DFT results

[r²SCAN+rVV10] Ba3InAs3 [#62]: electron band mass = 0.42 m_0
[r²SCAN+U shifted to the HSE06 gap] CaMg2VF8 [#65]: a-axis refractive index at 589 nm = 1.43, refractive index along the b axis at 589 nm = 1.44, n (E ∥ c, λ = 589 nm) = 1.47
[r2SCAN meta-GGA] CaWB3 [#11] (remark: metallic, and in good metals electrons carry most of the heat): bulk/shear modulus ratio = 1.28, vl = 7.22 km s⁻¹, vt = 4.47 km s⁻¹, average acoustic velocity = 4.93 km s⁻¹, ΘD = 652 K, glass limit of κ_lat = 1.8 W/mK
[r2SCAN meta-GGA] Sr6BiO8 [#225]: volume = 18 Å³/atom
[r2SCAN meta-GGA] Y2Ru2Sn [#15]: real relative permittivity (n² − k²) at 633 nm = 2.2, absorptive part ε2 of the complex permittivity for 633 nm light = 27
[r2SCAN meta-GGA] CaMg2In [#216] (remark: metallic, and in good metals electrons carry most of the heat): bulk/shear modulus ratio = 1.63, vl = 4.54 km s⁻¹, vt = 2.64 km s⁻¹, average acoustic velocity = 2.93 km s⁻¹, ΘD = 299 K, glass limit of κ_lat = 0.64 W/mK
[r2SCAN meta-GGA] HfNi9Ga2 [#123]: Hf 5d electron count per atom (filled states) = 3.3, Hf 5d-band center vs. EF (occupied states) = -3.20 eV, Ni 3d electron count per atom (filled states) = 8.8, Ni 3d-band center vs. EF (occupied states) = -1.97 eV, Ga 4s electron count per atom (filled states) = 1.3, Ga 4s-band center vs. EF (occupied states) = -7.43 eV
[r2SCAN meta-GGA] LaYCo2 [Amm2]: Fermi-level density of states = 0.28 per eV per atom
[r²SCAN+rVV10] Fr3Sn2Br7 [I4/mmm]: formation energy from the elements = -1.4 eV per atom
[r²SCAN+rVV10] TlAsS2 [P21/c]: ΔE(VB1–VB2) = 0.00 eV
[r2SCAN meta-GGA] SrZn2Ga3 [#191]: lightness (L*) = 83, CIELAB a* = 4, CIE b* = -6, CIELAB chroma C* = 8
[r2SCAN meta-GGA] Fe6RhPt [#123]: reflectance (λ = 450 nm) = 52 %, reflectance (λ = 550 nm) = 57 %, reflectance (λ = 633 nm) = 60 %, reflectance (λ = 650 nm) = 60 %
[r2SCAN meta-GGA] La4Cu3O4S4 [#121]: plasma frequency = 1.57 eV, rms electron group velocity at EF = 2.00 ×10⁵ m/s, ρλ = 41.4 ×10⁻¹⁶ Ω m², lowest Drude plasma frequency = 0.85 eV, largest principal value of ωp = 1.83 eV, ρ × λ (best axis) = 31.1 ×10⁻¹⁶ Ω m²
[r²SCAN+rVV10] MgIBr [P21/m]: nearest-neighbour Mg–Br distance = 2.68 angstrom, nearest-neighbour Mg–I distance = 2.90 angstrom
[r2SCAN meta-GGA] Nb5Rh6Cu [#71]: unscreened free-electron (Drude) plasma energy = 3.27 eV, minimum unscreened ħω_p over polarizations = 2.65 eV, lowest plasmon energy ħω_pl = 12.14 eV, localised surface plasmon Q factor (−ε1/ε2) for 633 nm light = 0.03, fraction of incident sunlight absorbed by an opaque specimen = 35 %, luminous transmittance of a 10 nm thick film = 14 %
[r2SCAN meta-GGA] YZn2Ga [#194]: real relative permittivity (n² − k²) at 633 nm = 4.4, absorptive part ε2 of the complex permittivity for 633 nm light = 44